Simulation summary

Compound	Symmetry	Case	Method	Remark	Result
GaAl$_{3}$P$_{4}$	P$\bar{4}$3m, No. 215	lithium dopant on an aluminum site (LiAl), ordered alloy, under the most favorable growth conditions for the defect, Δμ_Li = -1.19 eV and Δμ_Al = -1.38 eV relative to the elemental phases	r2SCAN with HSE06 band edges	not checked against measurements	formation energy (charge +3, Fermi level at VBM) 2.67 eV; formation energy (charge +2, Fermi level at VBM) 3.19 eV; formation energy (charge +1, Fermi level at VBM) 3.15 eV; formation energy (charge -2, Fermi level at VBM) 4.31 eV; E$_{form}$ (E$_{F}$ at midgap) 2.00 eV
heavily doped Si (Fd-3m) with Mg substituting for 1.56% of the host atoms (7.7×10²⁰ cm⁻³)	-	periodic dopants in the neutral charge state, lattice vectors of the r2SCAN-relaxed undoped host, spin-orbit effects omitted	HSE06 on r2SCAN geometries	not checked against measurements; its carriers are neither clearly free nor bound; the valence band edge is ill-defined	calculated average minority-spin in-gap impurity band energy relative to the VBM 0.61 eV; calculated low-energy edge of the spin-minority impurity band (IB) in the forbidden gap, measured from the VB top 0.43 eV; calculated top of the minority-spin in-gap impurity band relative to the VBM 0.73 eV; occupancy of the minority-spin in-gap impurity band 0.0 %; Mg character of the minority-spin in-gap impurity band 6 %; weight of the minority-spin in-gap impurity band on the neighbors of Mg 38 %
HfSiO4	I41/amd	N on O's site, net spin 2 μB at charge +3 and 1 μB at charge +2, in a metastable form at charge +2	HISS	one charge is never the lowest (negative U); the same atoms are lower as another defect; the spin is unsure; such values missed their lab check	vertical emission energy for radiative capture of an electron by the defect in charge state +3 3.84 eV; vertical photoionisation energy for electron release from charge state +2 7.79 eV; classical (Franck-Condon) emission energy for radiative hole capture at charge +2 0.41 eV; E$_{abs}$ for hole photoemission to the valence band from q = +3 (vertical) 4.36 eV
clean GaAs(110) surface	-	reaction H2Se(g) → SeH* + H* (dissociative adsorption; SeH goes to the Ga atom and H to the As atom) at two bonded surface atoms (bare Ga and bare As), 1.35 nm² slab cell	r2SCAN+rVV10	this method missed its lab check on barriers	energy barrier measured from the adsorbed state 0.77 eV; E$_{TS}$ − E(separated reactants) -0.11 eV; reverse barrier 1.01 eV
single H atom adsorbed on Ir(211) with 2.2 preadsorbed hexafluoroacetylacetonate ligands per nm²	-	1.82 nm² cell, hfac: hexafluoroacetylacetonate	rev-vdW-DF2	-	q$_{Bader}$(ads) -0.10 e; adsorbate-induced work function change -0.01 eV; highest harmonic vibrational frequency of the adsorbate 1416 cm⁻¹
h-boron nitride	P6$_{3}$/mmc, No. 194	beryllium dopant on a boron site (BeB), at the measured lattice, charge 0, spin 1/2, about C2v symmetry, nucleus: N with 2 B at 1.41 Å and 1 Be at 1.54 Å, 2.69 Å from the atom with the most spin, mean of 2 alike	r2SCAN on HSE06 geometries	in a test radical the isotropic part was over 25% off the all-electron value	¹⁴N Fermi contact hyperfine constant 3.27 MHz; dipolar hyperfine coupling T of ¹⁴N (A∥ = A$_{iso}$ + 2T) 3.30 MHz
amorphous multicomponent oxide with In, Ga and Zn cations in a mole ratio of 2:3:1	-	O atom (bonded to 2 Ga and 1 Zn; 3.03 Å from the defect) at an O vacancy with one H 6.0 Å away (charge -1; as H on metal; the missing O was bonded to 1 In and 2 Ga; the metals nearest to the vacant site are In at 2.0 Å, Zn at 2.3 Å, Ga at 2.5 Å, Ga at 3.0 Å and In at 3.1 Å)	LAK on r2SCAN geometries	such values missed their lab check; a learned potential made the glass; it may ionize in a larger cell; metals trap two of the electrons, and in HSE06 such forms are almost never as stable as charge +1	nuclear quadrupole coupling constant C_Q of ¹⁷O 4.55 MHz
β-Si$_{3}$N$_{4}$ (0001) facet functionalized with NH$_{2}$ at 6.0/nm² and NH at 6.0/nm²	-	C atom (in C6H18N3Zr; bonded to 3 H and C; one of 2 alike) of the adsorbed product of the step N-Zr(NEtMe)3* + NH3 → N-Zr(NH2)(NEtMe)2* + HNEtMe (earlier: Zr(NEtMe)4 binds at N-H and loses NEtMe as HNEtMe), adsorbate coverage of 0.67 per nm²	HSE06 ΔSCF on r2SCAN+rVV10 geometries	its lab check passed, but had no case like this; the product may have lower forms	BE(C 1s) relative to E$_{vac}$ of the surface prior to adsorption (single-line experimental calibration) 288.65 eV
Tm-doped tetragonal (P42/nmc) Hf$_{0.5}$Zr$_{0.5}$O$_{2}$ with Tm on 6.25% of cation sites and compensating vacancies on 1.56% of O sites	-	fully relaxed, single Hf$_{15}$Zr$_{15}$Tm$_{2}$O$_{63}$ SQS	PBEsol	not checked against measurements	shortest axis of the pseudocubic unit cell 5.070 angstrom; second-longest pseudocubic lattice parameter 5.077 angstrom; largest of the three pseudocubic cell lengths 5.151 angstrom
an As vacancy near the interface of pseudomorphic In0.5Al0.5As on In0.5Ga0.5As(001)	-	0.7 Å into the In0.5Ga0.5As from interface 1, at a site bonded to 1 Al + 1 Ga + 2 In	HSE06	one site in one model; one charge is only metastable; this method missed its lab check	ε(+3/+2) − E$_{VBM}$, In$_{0.5}$Ga$_{0.5}$As -0.01 eV; E$_{C}$ − E$_{t}$ (+3/+2, In$_{0.5}$Ga$_{0.5}$As) 0.53 eV; ε(+3/+2) − E$_{VBM}$, In$_{0.5}$Al$_{0.5}$As 0.21 eV; E$_{C}$ − E$_{t}$ (+3/+2, In$_{0.5}$Al$_{0.5}$As) 1.12 eV; ε(+3/+1) − E$_{VBM}$, In$_{0.5}$Ga$_{0.5}$As -0.30 eV; E$_{C}$ − E$_{t}$ (+3/+1, In$_{0.5}$Ga$_{0.5}$As) 0.81 eV
4H-silicon carbide	P6$_{3}$mc, No. 186	pair made of a vanadium dopant on a silicon site and a carbon antisite on the silicon site, 4H polytype, charge -1, spin 1, on the quasi-cubic site of Si and the quasi-cubic site of Si, about C1 symmetry, nucleus: Si with 4 C at 1.85 to 1.90 Å, 3.03 Å from the atom with the most spin	r2SCAN on HSE06 geometries	-	Voronoi spin population of the atom 0.009 electrons
ZrN(100) slab, initially bare, with I surface coverage of 2.4 atoms per square nanometre	-	lateral cell area of 0.84 nm²	r2SCAN+rVV10	from a provisional projection	I-Zr ICOHP (avg.), added I attached to 2 Zr -1.94 eV; mean I-Zr bond order (ICOBI) for added I bonded to 2 Zr 0.41
Pb diffusion along the coincidence interface between Rh (111) and the Al-terminated (0001) face of α-Al$_{2}$O$_{3}$	-	3:1 coincidence cell, rotation angle 30°, Al$_{2}$O$_{3}$ strained by -2.2% and -2.2%	r²SCAN	this method missed its lab check; an idealized interface; the cell's two interfaces act on each other across the thin layer	[$\bar{1}$01] diffusion activation energy, migration plus any defect formation 2.32 eV; [1$\bar{2}$1] diffusion activation energy, migration plus any defect formation 2.32 eV; change in diffusion activation energy from bulk to boundary (direction of lowest activation energy) -0.92 eV; E$_{a}$,gb(min) − E$_{a}$,bulk + ΔE$_{seg}$ -2.15 eV
La-doped antipolar orthorhombic Pbca HfO$_{2}$ with 6.25% La on the cation sites and 1.56% charge-compensating O vacancies on the O sites	-	on a (111) polar-phase template at +1% epitaxial strain, in its own energetically favored orientation, one Hf$_{30}$La$_{2}$O$_{63}$ quasirandom configuration	r2SCAN+rVV10	not checked against measurements	film energy relative to the polar orthorhombic phase (Pca2_1) film -11.9 meV per formula unit
single H atom inserted into amorphous Ti$_{47}$N$_{33}$O$_{20}$	-	in one cell, at the highest saddle of the easiest endless path, with nearby atoms Ti 1.92, Ti 2.11, O 2.17, Ti 2.27, Ti 2.45 Å away	r²SCAN	a learned potential made the glass	Bader charge on H -0.59 e; approximate volume change per added H atom 4.0 Å³; ΔM on H incorporation 1.47 Bohr magnetons; maximum atomic displacement in the host (occurring for O) 1.14 angstrom
HfB$_{2}$ (hafnium diboride)	P6/mmm, No. 191	vacancy-mediated migration of scandium, substitutional on the Hf site, paired with V_Hf	optB86b-vdW on r2SCAN geometries	not checked against measurements; may not be converged with the cell's size	solute–vacancy binding energy (positive = attractive) -0.19 eV
Hf$_{0.5}$Zr$_{0.5}$O$_{2}$ in the tetragonal P42/nmc phase with 6.25% lanthanum and 3.12% tungsten substitution on the cation sublattice	-	fully relaxed, single Zr$_{15}$Hf$_{14}$La$_{2}$WO$_{64}$ SQS	r²SCAN	the same calculation in r2SCAN+rVV10 missed its lab check	mean strain-clamped static permittivity, electronic plus ionic 44.2; smallest principal component of the clamped static dielectric tensor 23.4; intermediate principal value of the clamped static dielectric tensor 51.2; largest principal low-frequency dielectric constant, clamped (fixed strain) 58.1
AlAs (aluminum arsenide)	F$\bar{4}$3m, No. 216	interstitial hydrogen at the 90° Shockley partial with an aluminum core, Burgers vector 1/6⟨112⟩, line along ⟨110⟩, glide plane (111), core structure: glide set, with the double-period reconstruction, one defect per 16.1 Å of line	r²SCAN	not checked against measurements	ε(+1/-1) − E$_{VBM}$ in the bulk 0.81 eV
CO adsorbed on Si-terminated MnP-type RhSi(011) (axes b < a < c) precovered with 3.8 Cl per nm²	-	1.58 nm² cell	rev-vdW-DF2	this method missed its lab check on clean surfaces	ΔE$_{ads}$ (negative for stable adsorption) -1.44 eV; change in adsorbate binding energy from the clean surface (positive = weakened, negative = strengthened) -0.16 eV
wurtzite AlN	P63mc	Ta on Al's site, charge 0, spin 1, about C3v symmetry, nucleus: N with 3 Al at 1.87 to 1.88 Å and 1 Ta at 2.21 Å, 2.21 Å from the atom with the most spin	HSE06	-	integrated p spin density inside the atomic PAW sphere 0.007 electrons
bare W(110)	-	C atom (bonded to 2 H, C and I) of intact adsorbed EtI, coverage 0.88 per nm²	RPBE ΔSCF on r2SCAN+rVV10 geometries	not checked against measurements; at best metastable, as a reacted form is lower	core-level C 1s binding-energy shift (relative to C bonded to 2 H, C and I in gaseous EtI, after adding the adsorbate-free surface's work function) -2.86 eV
(2×2)-O/Ru(0001), 0.25 ML in hcp hollow sites	-	band of the torsion of CH3 bonded to N (4 modes per cell) at the reacting site after the step Ti(NMe2)4 → Ti(NMe2)3* + NMe2*, lateral cell size 1.0 nm²	r2SCAN+rVV10	such values missed their lab check in r2SCAN+rVV10; the product may have lower forms	harmonic wavenumber of the lowest mode in the band 314 cm⁻¹; harmonic vibrational frequency of the band's highest mode 365 cm⁻¹
GaN (gallium nitride)	-	pair made of a nitrogen vacancy defect and a phosphorus dopant on a nitrogen site (VN–PN), charge +3, Cs symmetry, local vibrational mode: the 2nd highest of 3, in a phonon gap	PBEsol at r2SCAN's lattice	its lab check passed, but had no case like this	harm. freq. 416 cm⁻¹
a-In-Ga-O (cation ratio In:Ga = 1:5)	-	Ga atom (bonded to 4 O; 3.49 Å from the defect) at an O vacancy with one H 4.1 Å away (charge +1; as H on metal; the missing O was bonded to 3 Ga; the metals nearest to the vacant site are Ga at 2.2 Å, Ga at 2.6 Å, Ga at 2.9 Å, Ga at 3.1 Å and Ga at 3.1 Å)	r²SCAN	such values missed their lab check; a learned potential made the glass	⁷¹Ga QCC (C_Q) -19.0 MHz; quadrupolar asymmetry parameter η$_{Q}$ 0.48